First-principles data

cubic MnCo₇ (Fm3̄m, no. 225) by r2SCAN meta-GGA → atomic volume 11.2 Å³ per atom
cubic BaNi₃As₃ (Pm3̄n, no. 223) by r2SCAN meta-GGA (remark: metallic, and in good metals electrons carry most of the heat) → K/G 16.0, longitudinal sound velocity 3.91 km s⁻¹, transverse wave speed cT 0.94 km s⁻¹, Debye sound velocity vD 1.07 km s⁻¹, Debye temperature (ΘD) 119 K, amorphous limit of the lattice thermal conductivity 0.44 W/(m·K)
Ag3MoCl7 (Cm) by r²SCAN+U+rVV10 → principal EFG component Vzz at the Mo site -7.34 ×10²¹ V/m², ηQ(Mo) 0.69, Mo quadrupolar coupling magnitude 3.90 MHz, highest zero-field quadrupole resonance frequency of the Mo nuclei 1.09 MHz
orthorhombic Ti₃Rh₂Cu (Cmmm, no. 65) by r2SCAN meta-GGA → E_f -0.57 eV/atom
tetragonal V₄GaSn (P4/mmm, no. 123) by r2SCAN meta-GGA → mean Bader atomic volume of vanadium 13.1 Å^3, mean Bader atomic volume of gallium 17.4 Å^3, mean Bader atomic volume of tin 21.7 Å^3
tetragonal SrPt₂Al₂ (P4/nmm, no. 129) by r2SCAN meta-GGA → ħω_p 4.89 eV, rms electron group velocity at EF 6.34 ×10⁵ m/s, ρ0λ product 13.7 ×10⁻¹⁶ Ω m², min. plasma freq. 3.43 eV, maximum plasma frequency 5.48 eV, electrical resistivity times electron mean free path (ρ·λ) for transport along the best axis 10.7 ×10⁻¹⁶ Ω m²
orthorhombic Sc₃Hf₂Zr₃ (Immm, no. 71) by r2SCAN meta-GGA → 450 nm reflectance 47 %, 550 nm reflectance 52 %, 633 nm reflectance 60 %, 650 nm reflectance 61 %
Y2NpO6 (Immm) by r2SCAN meta-GGA → E_f -3.55 eV/atom
orthorhombic Sc₂ZrRh (Imm2, no. 44) by r2SCAN meta-GGA → ħω_p (intraband, unscreened) 3.94 eV, lowest unscreened intraband plasma energy over electric-field directions 3.14 eV, energy of the lowest-lying plasmon 13.78 eV, localized surface plasmon resonance quality factor −ε1/ε2 at 633 nm 0.10, percentage of solar radiation absorbed by an opaque slab 42 %, luminous transmittance T_lum for a 10 nm thin film 26 %
orthorhombic Y₂Ag₃Si (Fmmm, no. 69) by r2SCAN meta-GGA → absorptive part of the interband relative permittivity at 0.5 eV 77, absorptive part of the interband relative permittivity at 0.75 eV 52, absorptive part of the interband relative permittivity at 1 eV 38, absorptive part of the interband relative permittivity at 1.25 eV 25, absorptive part of the interband relative permittivity at 1.5 eV 22, absorptive part of the interband relative permittivity at 2 eV 11
ZnAlAsS (R3m) by GW (G0W0 from r²SCAN) → theoretical Eg^dir 2.68 eV, renormalisation factor Z at the valence-band maximum 0.79, quasiparticle weight at the conduction band minimum 0.81, theoretical band gap with SOC 2.59 eV, theoretical minimum vertical band gap in the presence of SOC 2.59 eV
ScCoPtSn (F-43m) by r2SCAN meta-GGA → abs. cross section per particle volume (small sphere in water, 400–700 nm) 13 μm²/μm³, abs. cross section per particle volume (small sphere in water, 700–1350 nm) 2.0 μm²/μm³
MgAu3Zn2 (Cmmm) by r2SCAN meta-GGA → E_f -0.36 eV/atom
NaPbN (P-1) by r2SCAN meta-GGA → E_f -0.09 eV/atom
tetragonal ScIr₂Ga (P4/mmm, no. 123) by r2SCAN meta-GGA → electron occupation of the 4p subshell per gallium atom 2.4, mean energy of the filled gallium 4p states measured from the Fermi level -4.17 eV
orthorhombic Ti₃Ta₃Sn₂ (Pmm2, no. 25) by r2SCAN meta-GGA → atomic volume 18.4 Å³ per atom